Calculated properties

1. hexagonal VN (No. 187), Bi impurity, chemical-potential range limited by precipitation of the pure elements or by vacancies forming spontaneously, without other compounds as competing phases: DFT (r2SCAN) (remark: this method missed its lab check; this route is in doubt) activation energy for V-vacancy-mediated diffusion at equilibrium under V-rich conditions, referenced to the most stable site 6.52 eV, equilibrium activation energy for diffusion by the N vacancy mechanism, relative to its most stable site (V-rich limit) 6.35 eV, equilibrium activation energy for diffusion by the V vacancy mechanism, relative to its most stable site (N-rich limit) 3.81 eV, equilibrium activation energy for diffusion by the N vacancy mechanism, relative to its most stable site (N-rich limit) 14.48 eV